Simulation summary

With r²SCAN+rVV10, we obtain for Sr3TeS2 (space group Immm, no. 71) a calculated band-gap energy of 2.2 eV.
With r2SCAN, we obtain for Zr6Ga3C2N (space group C2/m) a real part of the dielectric constant at a wavelength of 633 nm of 1.7 and an imaginary relative permittivity (2nk) at 633 nm of 21.
Calculations on LiCa2YSe4 (space group P2/m, no. 10) with HSE06 yield a calculated min. direct gap of 2.11 eV, a calculated band gap with SOC of 1.97 eV and a calculated SOC-corrected minimum direct gap of 1.97 eV.
Calculations on FeV2O4 (space group I41/a) with GW (G₀W₀@HSE06) yield a calculated min. direct gap of 2.27 eV, a calculated band gap with SOC of 2.21 eV, a VBM splitting between the two spin channels of 2.06 eV, an energy separation between the spin-up and spin-down conduction band minima of 0.25 eV, a spectral weight of the quasiparticle peak at the VBM of 0.72 and a spectral weight of the quasiparticle peak at the CBM of 0.73.
Calculations on PbNiCo3O8 (space group C2/m, no. 12) with r²SCAN+U shifted to the HSE06 gap yield a zero-frequency electronic refractive index of 2.68, an optical permittivity ε_opt of 7.17, a refractive index at a wavelength of 589 nm of 3.43, a long-wavelength Δn of 0.240, an optical anisotropy Δn (589 nm) of 1.078 and a photon energy hν at the 1 per micron onset of direct absorption of 1.98 eV.
Calculations on RbI2Br4 (space group Fddd, no. 70) with r²SCAN+rVV10 yield a C_abs/V of a small sphere in water (400–700 nm) of 4.4 μm²/μm³ and a C_abs/V of a small sphere in water (700–1350 nm) of 5.2 μm²/μm³.
Calculations on NbMo4Ir5 (space group P4/mmm, no. 123) with r2SCAN yield a minimum Mo–Ir interatomic distance of 2.71 Å and a NN Nb–Nb separation of 2.77 Å.
Calculations on C17H18O2 (space group P21) with r²SCAN+rVV10 yield a B/G of 3.56, a longitudinal speed of sound of 3.63 km s⁻¹, a shear wave velocity of 1.64 km s⁻¹, a mean acoustic wave velocity of 1.85 km s⁻¹, a Debye temperature (ΘD) of 265 K and a theoretical minimum κL of 0.89 W m-1 K-1.
With r²SCAN shifted to the HSE06 gap, we obtain for LaMgH5 (space group Cmcm, no. 63) a calculated absorption edge offset above Eg of 0.51 eV, a photon energy hν at the 10 per micron onset of direct absorption of 3.35 eV, an α_direct at λ = 589 nm of 0.00 per μm and an ideal PCE at 0.5 μm absorber thickness (direct transitions only) of 5.4 %.
With r2SCAN, we obtain for YCuZn6 (space group R-3m, no. 166) an Y 4d PDOS at EF (states/eV/Y atom) of 0.89, a Cu 3d PDOS at EF (states/eV/Cu atom) of 0.056 and a Zn 3d PDOS at EF (states/eV/Zn atom) of 0.006.
Calculations on V2Zn3 (space group I4/mmm, no. 139) with r2SCAN (remark: metallic, and in good metals electrons carry most of the heat) yield a B/G of 1.79, a longitudinal speed of sound of 5.26 km s⁻¹, a shear wave velocity of 2.98 km s⁻¹, a mean acoustic wave velocity of 3.31 km s⁻¹, a Debye temperature (ΘD) of 411 K and a theoretical minimum κL of 1.1 W m-1 K-1.
Calculations on SrSe2O5 (space group P-1, no. 2) with r2SCAN yield a B0 of 33 GPa.
Calculations on AgAu6Ge (space group P4/mmm, no. 123) with r2SCAN yield an imaginary part of the dielectric constant due to interband transitions at 3 eV of 10 and an imaginary part of the dielectric constant due to interband transitions at 5 eV of 5.7.
With r2SCAN, we obtain for Mg13Ag3 (space group P-6m2, no. 187) a formation energy per atom of -0.1 eV/atom.
With r2SCAN, we obtain for BaSr2Re2O9 (space group R-3m, no. 166) a Ba 5d PDOS at EF (states/eV/Ba atom) of 0.068, a Sr 4d PDOS at EF (states/eV/Sr atom) of 0.060, a Re 5d PDOS at EF (states/eV/Re atom) of 1.35 and an O 2p PDOS at EF (states/eV/O atom) of 0.19.
With r2SCAN, we obtain for Cu2AgZn (space group Cmcm, no. 63) an avg. Im ε_inter for λ from 800 to 2500 nm of 20.
Calculations on Sr2Pt2Cu (space group Immm, no. 71) with r2SCAN yield a shear modulus G of 33.3 GPa, a Young's modulus of 87.4 GPa, a transverse contraction ratio of 0.31, a ρ_calc of 9.20 g/cm3, an incompressibility K of 76.2 GPa and a universal anisotropic index of 0.52.
Calculations on Ni2RuIr (space group Cm, no. 8) with r2SCAN yield a density of states at the Fermi level of 0.95 per eV per atom.
With r2SCAN, we obtain for Fe3Zn4 (space group P63/m, no. 176) a per-atom electron population of the occupied Fe(3d) states of 6.8, an iron 3d band centre (filled states only, Fermi level at zero) of -2.60 eV, a per-atom electron population of the occupied Zn(3d) states of 10 and a zinc 3d band centre (filled states only, Fermi level at zero) of -7.86 eV.
With r²SCAN+U, we obtain for ZrVO4 (space group C2/m) an effective electron mass in the b direction of 4.9 m0 and an electron effective mass along c of 7.8 m0.
With r2SCAN, we obtain for FeAu5 (space group P-62m, no. 189) a local magnetic moment on Fe of 3.39 μB.
With r2SCAN, we obtain for BaAu11Zn (space group C2/m, no. 12) a minimum Au–Zn interatomic distance of 2.57 Å, a NN Au–Au separation of 2.76 Å and a minimum Ba–Au interatomic distance of 3.39 Å.
Calculations on Li2VPN4 (space group I-4, no. 82) with r2SCAN yield a V/N of 10 Å³/atom.
With r²SCAN with spin–orbit coupling, we obtain for In2O3 (space group Pbca, no. 61) a spin splitting of the valence band of 0.00 meV, a valence-band spin-splitting coefficient α of 0.00 eV Å, a magnitude of the conduction-band spin splitting of 0.00 meV and a conduction band spin splitting parameter αc of 0.00 eV Å.